First-principles data

## amorphous InGaZnO4 of low density (5.24 g/cm³), In atom (neighbours O at 2.10, 2.10, 2.16 and 2.60 Å; nearest metal Zn at 2.91 Å; 2.24 Å from the defect) with the most spin in its sphere at an O vacancy (charge +1; the missing O was bonded to 1 In and 2 Zn; nearest metals Zn at 1.7 Å, In at 2.2 Å, Zn at 2.3 Å, Zn at 3.7 Å and In at 4.0 Å)
DFT-r2SCAN results
remark: a learned potential made the glass; this form is never the stable one in HSE06
local s spin magnetization inside the PAW sphere: 0.097 electrons
atomic p spin population (PAW sphere): 0.078 electrons
n$_d$↑ − n$_d$↓ in the atom's PAW sphere: 0.007 electrons